First-principles data

compound, space group, system, method, remark, maximum zone-center phonon frequency (no LO-TO splitting) [cm-1]
NbRh3Al2, P4/mmm, -, DFT-r2SCAN, without LO-TO splitting, 375
In4AlPAs4, Imm2, +1% uniaxial strain along [100], DFT-HSE06, without LO-TO splitting, 354
Pb₃ZnS₄, "P4/mmm, No. 123", in the Pb₃SnS₄ lattice, DFT-r2SCAN, without LO-TO splitting, 317
Hg5S2SeTe2, R3m, -, DFT-PBEsol, without LO-TO splitting, 258